r²SCAN with HSE06 band edges run on BaIn2O4 (P2_1/m), In(Ba), in the growth that favours it most (remark: further charges may be stable) finished: energy of defect formation with the Fermi level at the gap centre = 1.13 eV
DFT-r2SCAN run on Ca5Pd2In (I4/mcm), (001) surface, ending in In over 2 Ca and, on the other side, ending in 2 Ca over CaPd2 finished: mean E_surf = 0.79 J m⁻², isotropic part of the mean tensile surface stress = -0.1 N/m
r²SCAN+rVV10 run on AgTe2Se4 (P-1), (010) surface, ending in half a plane of Te over Se finished: work function φ = 5.06 eV
r²SCAN with HSE06 band edges run on Ga3Al2P3S3 (Pmm2), V(S), site 1b at 0 0.5 0.22 (remark: further charges may be stable) finished: zero-phonon line (ZPL) for electron capture at q = +2 = 2.02 eV, lattice relaxation energy for electron capture by the +2 charge state = 0.92 eV, mean energy of the phonons coupled to electron capture by a center of charge +2 = 20 meV, lower bound on the electron–phonon coupling strength (Huang–Rhys S) for electron capture at defect charge +2 = 46.0, classical barrier for nonradiative electron capture in the +2 charge state = 0.33 eV, PL band maximum ħω_max for radiative capture of a CBM electron in charge state +2 = 1.10 eV
DFT-HSE06 run on monoclinic ZrO2 (P21/c), Hf on Zr's site next to Mg on Zr's site (remark: the host may rearrange around Hf_Zr–Mg_Zr(+1)) finished: (+/0) donor level above the valence band = 0.67 eV, (+/0) donor level below the conduction band = 4.54 eV
r²SCAN+rVV10 run on BaAu2Sb2 (P21/m), (100) surface, ending in Sb over BaAuSb finished: isotropic part of the surface stress tensor (positive for tension) = 1.8 N/m
DFT-r2SCAN run on Hf3NbAl8(0001) surface (R3m), outermost layer 3 Al, subsurface Hf, Al, Hf, 3 Al and Nb and, on the other side, outermost layer Hf, subsurface Al and Nb finished: mean E_surf = 1.51 J m⁻², isotropic part of the mean tensile surface stress = 2.3 N/m
DFT-r2SCAN run on L10 NiCu(101) surface, outermost layer NiCu, subsurface NiCu finished: surface energy per unit area = 1.81 J m⁻²
r²SCAN with HSE06 band edges run on BaSi7P10 (P1), Al on Si's site, site 1a at 0.49 0.64 0.52, in the growth that favours it most (remark: further charges may be stable) finished: energy of defect formation with the Fermi level at the gap centre = 0.54 eV
DFT-r2SCAN run on V5Ge (Cmmm), (010) surface, ending in VGe over V finished: work function φ = 3.90 eV
r²SCAN+U run on HfMoO4(010) surface (C2/m), outermost layer O, subsurface HfMoO2 finished: outward displacement of the outermost O atoms relative to the slab centre = 0.00 Å
DFT-r2SCAN run on Ti4GeSi7 (P-1), dilute Ta solute (remark: it replaces Ti) finished: dissolution energy at saturation = 0.52 eV, ΔV on adding the solute = 1.5 Å³ per solute atom
DFT-r2SCAN run on ZnSe (F-43m), La migration by the interstitial mechanism, zinc-blende, charge +3 finished: migration barrier for 3D percolation = 0.56 eV
DFT-r2SCAN run on Zr5Al3C(10-10) surface (P6_3/mcm), outermost layer Al, subsurface Zr finished: work function φ = 4.59 eV
DFT-r2SCAN run on TiP2O7 (Pa-3), (100) surface, ending in O over P, from the bulk band edges finished: conduction band minimum below the vacuum level = 6.76 eV
DFT-HSE06 run on PbTi2O5(001) surface (Pmmn), outermost layer Pb, subsurface 2 O and 2 Ti, from the bulk band edges finished: valence band maximum below the vacuum level = 5.21 eV
r²SCAN+rVV10 run on BaMnSb2(001) surface (I4/mmm), outermost layer a half layer of Sb, subsurface Ba finished: surface energy per unit area = 0.95 J m⁻²
r²SCAN with HSE06 band edges run on inverse spinel magnesium orthostannate (Imma), V(O), site 8h at 0 0.02 0.24, in the growth that favours it most (remark: further charges may be stable) finished: energy of defect formation with the Fermi level at the gap centre = 1.46 eV
DFT-r2SCAN run on HfZrO4 (HZO) (Pc), nearest-neighbor Ga(Hf)–Y(Zr) pair, an ordered alloy (remark: Ga_Hf–Y_Zr(-4) can rearrange into a lower defect; some electrons of Ga_Hf–Y_Zr(-4) may be the host's own; the host may rearrange around Ga_Hf–Y_Zr(-4)) finished: metastable (3-/4-) transition level above the valence band = 4.56 eV
DFT-r2SCAN run on Y3.75Zr1.25Si3 (P6_3/mcm), random-alloy phase finished: atomic volume = 23.2 Å^3/atom
r²SCAN+rVV10 with HSE06 band edges run on GaAlTe3 (Cc), Te on Ga's site finished: number of unpaired electrons in the +1 charge state = 0.00, number of unpaired electrons in the 0 charge state = 1, number of unpaired electrons in the -1 charge state = 0.00, number of unpaired electrons in the -2 charge state = 1, number of unpaired electrons in the -3 charge state = 0.00
DFT-HSE06 run on HfO2 (Pca21), La on Hf's site next to Ta on Hf's site (remark: some electrons of La_Hf–Ta_Hf(-5) may be the host's own; La_Hf–Ta_Hf(-5) may not be converged) finished: M_tot (q = -5) = 1 Bohr magnetons
r²SCAN+rVV10 run on MoO3 (Cmcm), (010) surface, ending in O over Mo finished: surface energy per unit area = 0.20 J m⁻²
r²SCAN with HSE06 band edges run on Y3CuSiS7 (P6_3), Si(Cu), in the growth that favours it most (remark: further charges may be stable) finished: energy of formation for net charge +3 with the electron chemical potential at the VBM = -2.43 eV, energy of formation for net charge +2 with the electron chemical potential at the VBM = -1.49 eV, energy of formation for net charge +1 with the electron chemical potential at the VBM = 0.11 eV, energy of formation for net charge -1 with the electron chemical potential at the VBM = 5.27 eV
r²SCAN+rVV10 run on In2HfI6 (R-3) finished: calculated electronic band gap of a single layer = 2.05 eV, calculated lowest single-layer direct bandgap = 2.09 eV, calculated SOC-included band gap Eg of the monolayer = 1.94 eV
r²SCAN with HSE06 band edges run on Li2CN2 (lithium cyanamide) (I4/mmm), V(Li), in the growth that favours it most (remark: further charges may be stable) finished: energy of formation for net charge +1 with the electron chemical potential at the VBM = 3.45 eV, energy of formation for net charge 0 with the electron chemical potential at the VBM = 2.60 eV, energy of formation for net charge -1 with the electron chemical potential at the VBM = 4.02 eV
DFT-HSE06 run on zinc-blende GaAs (F-43m), Se on As's site next to Si on Ga's site finished: pair binding energy (positive = bound) for Fermi energy at the valence band edge = -0.58 eV, pair binding energy (positive = bound) for Fermi energy at mid-gap = -0.58 eV, pair binding energy (positive = bound) for Fermi energy at the conduction band edge = -0.05 eV, pair binding energy (positive = bound) for neutral defects = -0.05 eV
DFT-HSE06 run on CdZnTe2(001) surface (P-4m2), outermost layer a half layer of Cd, subsurface Te, from the bulk band edges finished: conduction band minimum below the vacuum level = 3.51 eV
r²SCAN with HSE06 band edges run on Bi2Te2O5(TeO3)2 (P21/c), Fe on Te's site, site 4e at 0.04 0.16 0.25 (remark: further charges may be stable) finished: zero-phonon line energy E_ZPL for capture of a hole by the defect with charge -2 = 2.30 eV, lattice relaxation energy for hole capture by the -2 charge state = 0.96 eV, average phonon energy ⟨ħω⟩ for hole trapping at a defect of charge -2 = 51 meV, Huang–Rhys factor (lower bound) for hole capture in the -2 charge state = 18.7, classical barrier for nonradiative hole capture in charge state -2 = 0.47 eV, luminescence peak if a centre of charge -2 captures a hole radiatively = 1.34 eV
r²SCAN with HSE06 band edges run on Ba3Al(BO3)3 (R-3), Be(B) finished: number of unpaired electrons in the +1 charge state = 0.00, number of unpaired electrons in the 0 charge state = 1, number of unpaired electrons in the -1 charge state = 0.00
r²SCAN+rVV10 run on La3InTe2 (Immm), (103) surface, ending in La3InTe2 over La3InTe2 finished: work function φ = 3.28 eV
DFT-r2SCAN run on monoclinic gadolinium oxide(100) surface (C2/m), outermost layer O, subsurface Gd, from the bulk band edges finished: conduction band minimum below the vacuum level = 1.34 eV [lab value: Gd2O3 (Ia-3): electron affinity = 2.5 eV]